At the HSE06 on r2SCAN geometries level, an additional tungsten atom in the amorphous GeS$_2$ matrix (charge: 0, configurational average over supercells) (remark: not checked against measurements; a learned potential made the glass; a saddle is unconfirmed; the guest binds to a flaw of the glass in some cells; a lower path may be missing) shows a migration barrier over 10 Å from the lowest-energy site of 4.93 eV.

According to DD-PBE0 on r2SCAN geometries, a single Ga impurity atom in glassy SiOₓ with x = 1.75 (charge: +1, configurational average over supercells) (remark: not checked against measurements; the glass is a bond-switching model) has a migration barrier over 10 Å from the lowest-energy site of 0.63 eV.

According to r²SCAN, an interstitial Y in phosphosilicate glass, one P to every eight Si (charge: +1, configurational average over supercells) (remark: not checked against measurements; the glass is a bond-switching model; a lower path may be missing; charge or spin leaves the guest in some cells) has a migration barrier over 10 Å from the lowest-energy site of 4.82 eV.

According to DD-PBE0 on r2SCAN geometries, Zn interstitial in amorphous SiBCN with an H content of 8% (charge: 0, configurational average over supercells) (remark: not checked against measurements; the glass is a bond-switching model; the guest binds to a flaw of the glass in some cells) has a migration barrier over 10 Å from the lowest-energy site of 3.36 eV.